Calculated properties

crystal  system  functional  remark  result
thermal ALD of Ni2Si on Ni-terminated δ-Ni2Si(100) (axes b < a < c) from Ni(PF3)4, then Si3H8  doses: 10 Pa for 2 s then 100 Pa for 10 s, with 5 s purges  a mean-field microkinetic model on rev-vdW-DF2 (worse than guessing on published processes)  this model missed its lab check; growth from the precursor alone may be false; saturation is unsure, as dense layers rebuild the surface; unlimited, CVD-like growth from an endless supply of gas, off the film's composition; not yet steady  net Ni GPC at 100 °C 0.71 atoms/nm²; net Si GPC at 100 °C 1.4 atoms/nm²; net Ni GPC at 200 °C 0.49 atoms/nm²; net Si GPC at 200 °C 0.97 atoms/nm²; net Ni GPC at 300 °C 0.48 atoms/nm²; net Si GPC at 300 °C 0.96 atoms/nm²
thermal ALD of nickel films on Ni(111) from [Ni(acac)2] with consecutive O2 and NH3 exposures  doses: 10 Pa for 2 s then 100 Pa for 10 s then 100 Pa for 10 s, with 5 s purges, acac: acetylacetonate  a mean-field microkinetic model on rev-vdW-DF2 (worse than guessing on published processes)  this model missed its lab check; may miss an oxide, with no Hubbard U; the model has no sink for the precursor's carbon, so any that stays limits growth; saturation is unsure, as dense layers rebuild the surface; no growth of Ni, with solid C favoured; that may be false, as this functional puts deposition too far uphill  net Ni GPC at 100 °C 0.00 atoms/nm²